First-principles data

PbZnCd2SSe3 (space group Pm, no. 6) by DFT-HSE06 (remark: doubtful: the cell and its end members may not have kept one structure) -> mixing energy relative to PbCd3SSe3 and PbZn3SSe3 in the Pmm2 structure 0.112 meV atom⁻¹